Computed values

rev-vdW-DF2//r2SCAN+rVV10 run on α-cristobalite SiO2(101) with 4.9 single silanols per nm², reaction La-O-H* + AlMe3 → La-O-AlMe2* + CH4 (next cycle's ligand exchange; following O-H* + LaCp3 → O-La(C5H5)2* + CpH and then O-La(C5H5)2* + H2O → O-La(C5H5)(OH)* + CpH and then O-La(C5H5)(OH)* + H2O → O-La(OH)2* + CpH; the grafted La is bonded to two O and two OH of the surface), 1.63 nm² cell (remark: not checked against measurements; the starting surface has a lower form) finished: adsorption energy before reaction (negative if bound) = -1.77 eV, reaction energy (from the separated reactants to the separated products) = -1.82 eV, reaction energy (from the separated reactants to the separated products, at the best site found) = -1.98 eV, reaction energy (from the separated reactants to the adsorbed products, before desorption) = -1.91 eV, desorption energy of the gaseous product = 0.09 eV
rev-vdW-DF2//r2SCAN+rVV10 run on Si(110), with one H on each top Si atom, etch step (*Si)(*SiH)2Si• + IF5(g) → (*Si)(*SiH)2SiF + IF4(g) (the dangling bond taking F from IF5), 1.25 nm² cell (remark: not checked against measurements) finished: adsorption energy before reaction (negative if bound) = -0.51 eV, reaction energy (from the separated reactants to the separated products) = -1.91 eV
HSE06-D3(BJ)//r2SCAN+rVV10 run on clean Ge(001)-2×1, reaction SnH4(g) → SnH3* + H* (dissociative adsorption; SnH3 goes to the Ge atom and H to the Sn atom) at neighbouring atoms of two dimers in one row (bare Ge and bare Sn), 2.56 nm² cell (remark: not checked against measurements) finished: adsorption energy before reaction (negative if bound) = -0.61 eV, reaction energy (from the separated reactants to the product) = -0.10 eV, reaction energy (from the separated reactants to the product, at the best site found) = -1.46 eV
HSE06-D3(BJ)//r2SCAN+rVV10 run on otherwise H-covered InN(0001), reaction InCH3(g) + NH2* → NH(InH(CH3))* (insertion in a surface bond) at a surface In atom, H on three top atoms in four, a neighbouring In bears H, 1.30 nm² cell (remark: not checked against measurements; the surface rearranged as it relaxed) finished: adsorption energy before reaction (negative if bound) = -2.71 eV, reaction energy (from the separated reactants to the product) = -1.06 eV
HSE06-D3(BJ)//r2SCAN+rVV10 run on Ge(110) surface with each topmost Ge atom bonded to one H atom, etch step (*Ge)(*GeH)2GeH + HBr(g) → (*GeH)2GeHBr + *GeH (HBr breaking the Ge-Ge back bond), cell area 1.36 nm² (remark: not checked against measurements) finished: adsorption energy before reaction (negative if bound) = -0.21 eV, reaction energy (from the separated reactants to the product) = -0.22 eV
ωB97M-V//r2SCAN+rVV10 with a CCSD(T) cluster correction run on otherwise H-covered diamond(111), reaction H(g) + F* → HF(g) (abstraction by a radical) at a surface C atom, a neighbouring C bears H, 0.88 nm² cell (remark: not checked against measurements) finished: adsorption energy before reaction (negative if bound) = -0.01 eV, reaction energy (from the separated reactants to the separated products) = -0.80 eV, reaction energy (from the separated reactants to the adsorbed products, before desorption) = -0.84 eV, desorption energy of the gaseous product = 0.04 eV
rev-vdW-DF2//r2SCAN+rVV10 run on β-Si3N4(0001) with F and NH coverages of 6.0 and 6.0 nm⁻², respectively, etch step (*N)SiF3 + Cl(g) → *N• + SiClF3(g) (Cl• breaking the last Si-N back bond, from the Si side; once the site has reacted with 2 HF), 1.50 nm² supercell (remark: not checked against measurements; without the halogen atom's spin-orbit coupling) finished: adsorption energy before reaction (negative if bound) = -0.68 eV, reaction energy (from the separated reactants to the separated products) = -0.19 eV, reaction energy (from the separated reactants to the adsorbed products, before desorption) = -0.49 eV
rev-vdW-DF2//r2SCAN+rVV10 run on (110)-oriented GaP with a clean surface, etch step *GaBr + HBr(g) → *GaBr-Br + H (on 1 P), where Br is shared with Ga (HBr splitting its H-Br bond; once the site has reacted with 1 HBr), 1.25 nm² supercell (remark: not checked against measurements) finished: adsorption energy before reaction (negative if bound) = -0.73 eV
HSE06-D3(BJ)//r2SCAN+rVV10 run on hydroxylated hexagonal La2O3(0001) (10.0 OH nm⁻²), reaction O-ZrCl3* + H2O → O-ZrCl2(OH)* + HCl (co-reactant's ligand exchange; following O-H* + ZrCl4 → O-ZrCl3* + HCl; the grafted Zr is bonded to one O and two OH of the surface), 1.20 nm² supercell (remark: not checked against measurements) finished: adsorption energy before reaction (negative if bound) = -0.94 eV, reaction energy (from the separated reactants to the separated products) = 0.73 eV, reaction energy (from the separated reactants to the adsorbed products, before desorption) = 0.11 eV, desorption energy of the gaseous product = 0.62 eV
HSE06-D3(BJ)//r2SCAN+rVV10 run on H-covered GaN(000-1), reaction Zn(C2H5)2(g) + H* → ZnC2H5* + C2H6(g) (exchange with a surface group; the molecule's C atom bonds to the surface group's H atom, and the rest of the molecule stays on the surface) at a surface N atom, H on three top atoms in four, 1.05 nm² cell (remark: not checked against measurements) finished: adsorption energy before reaction (negative if bound) = -1.41 eV, reaction energy (from the separated reactants to the separated products) = -0.97 eV, reaction energy (from the separated reactants to the adsorbed products, before desorption) = -1.31 eV, desorption energy of the gaseous product = 0.34 eV
RPBE//r2SCAN+rVV10 run on monoclinic HfO2(-111) surface, hydroxylated to 2.3 terminal OH nm⁻² and 2.3 bridging OH nm⁻², with 2.3 H2O nm⁻², reaction O-H* + GaMe3 → O-GaMe2* + CH4 (first ligand exchange), 1.31 nm² supercell (remark: not checked against measurements; other bonds change too) finished: adsorption energy before reaction (negative if bound) = 0.31 eV
r2SCAN+rVV10 run on clean AlN(11-20) slab, reaction GeH4(g) → GeH3* + H* (dissociative adsorption; GeH3 goes to the N atom and H to the Al atom) at two bonded surface atoms (bare Al and bare N), cell area 1.07 nm² (remark: not checked against measurements) finished: adsorption energy before reaction (negative if bound) = -0.63 eV, reaction energy (from the separated reactants to the product) = -1.21 eV, reaction energy (from the separated reactants to the product, at the best site found) = -1.62 eV
ωB97M-V//r2SCAN+rVV10 run on clean cation-polar (A) GaAs(111)-2×2 surface, reaction H2O(g) → OH* + H* (dissociative adsorption; OH goes to the Ga atom and H to the As atom) at two bonded surface atoms (bare Ga and bare As), 1.66 nm² supercell (remark: not checked against measurements) finished: adsorption energy before reaction (negative if bound) = -0.51 eV, reaction energy (from the separated reactants to the product) = -0.19 eV
r2SCAN+rVV10 run on MgO(100) surface without adsorbates, reaction Si2Cl6 → SiCl3* + SiCl3* (dissociative adsorption; SiCl3 = trichlorosilyl), 1.41 nm² supercell (remark: not checked against measurements; that state lies past the path's highest saddle) finished: adsorption energy before reaction (negative if bound) = -1.79 eV
HSE06-D3(BJ)//r2SCAN+rVV10 run on InF3(01-12), ligand transfer F* + SiCl4 → Cl* + SiFCl3, which hands Cl to a top In atom (originally bonded to 6 F; already with 1 Cl in place of as many F), 1.17 nm² cell (remark: not checked against measurements) finished: adsorption energy before reaction (negative if bound) = -0.50 eV, reaction energy (from the separated reactants to the separated products, in the surface's lowest form found) = -0.52 eV
HSE06-D3(BJ)//r2SCAN+rVV10 run on TiO2 termination of the clean tetragonal SrTiO3(001) surface, etch step CH2F2(g) → CH2F (on 1 O and 1 Ti) + F (on 1 Ti) (CH2F2 breaking its C-F bond), 1.21 nm² supercell (remark: not checked against measurements) finished: adsorption energy before reaction (negative if bound) = -0.56 eV, reaction energy (from the separated reactants to the product) = -2.23 eV
RPBE//r2SCAN+rVV10 run on bare rutile TiO2(110), etch step NF3(g) → 2 F (each on 1 Ti) + NF (on 1 O), with the surface's Ti-O parted (NF3 breaking its N-F bond), 1.15 nm² cell (remark: not checked against measurements; sensitive to the slab's thickness) finished: adsorption energy before reaction (negative if bound) = 0.27 eV, reaction energy (from the separated reactants to the product) = -3.11 eV
RPBE//r2SCAN+rVV10 run on otherwise clean InP(110), reaction H2(g) + CH3* → H* + CH4(g) (exchange with a surface group; the molecule's H atom bonds to the surface group's C atom, and the rest of the molecule stays on the surface) at a surface In atom, a neighbouring P bears H, 1.47 nm² cell (remark: not checked against measurements) finished: adsorption energy before reaction (negative if bound) = 0.06 eV, reaction energy (from the separated reactants to the separated products) = -0.26 eV, reaction energy (from the separated reactants to the adsorbed products, before desorption) = -0.13 eV, desorption energy of the gaseous product = -0.13 eV
HSE06-D3(BJ)//r2SCAN+rVV10 run on hydroxylated (010) surface of β-Ga2O3 with terminal and bridging OH densities of 5.8 and 5.8 nm⁻², respectively, reaction OH* + tBuOH → OtBu* + H2O (surface group's replacement), 1.37 nm² supercell (remark: not checked against measurements) finished: adsorption energy before reaction (negative if bound) = -0.95 eV, reaction energy (from the separated reactants to the separated products) = -0.09 eV, reaction energy (from the separated reactants to the separated products, at the best site found) = -0.18 eV, reaction energy (from the separated reactants to the adsorbed products, before desorption) = -0.82 eV, desorption energy of the gaseous product = 0.73 eV
HSE06-D3(BJ)//r2SCAN+rVV10 run on β-PbF2(111), ligand transfer F* + Si(CH3)4 → CH3* + SiF(CH3)3, which hands CH3 to a top Pb atom (originally bonded to 7 F), 1.35 nm² cell (remark: not checked against measurements) finished: adsorption energy before reaction (negative if bound) = -0.47 eV, reaction energy (from the separated reactants to the separated products, in the surface's lowest form found) = 1.06 eV
rev-vdW-DF2//r2SCAN+rVV10 run on β-ZrF4 (100) surface, ligand transfer F* + Zn(CH3)2 → CH3* + ZnF(CH3), which hands CH3 to a top Zr atom (originally bonded to 6 F), 1.54 nm² supercell (remark: not checked against measurements) finished: adsorption energy before reaction (negative if bound) = -0.35 eV, reaction energy (from the separated reactants to the separated products) = 1.26 eV, reaction energy (from the separated reactants to the adsorbed products, before desorption) = -0.30 eV, desorption energy of the gaseous product = 1.56 eV
RPBE//r2SCAN+rVV10 run on α-AlF3(01-12) (CN = 5 site), ligand transfer F* + BCl3 → Cl* + BFCl2, which hands Cl to a top Al atom (originally bonded to 5 F; already with 2 Cl in place of as many F), 1.92 nm² supercell (remark: not checked against measurements) finished: adsorption energy before reaction (negative if bound) = 0.13 eV
RPBE//r2SCAN+rVV10 run on bare Al(111), reaction N2H4 → NHNH2* + H* (dissociative adsorption), 1.10 nm² cell (remark: not checked against measurements) finished: adsorption energy before reaction (negative if bound) = -0.37 eV, reaction energy (from the separated reactants to the product) = -0.32 eV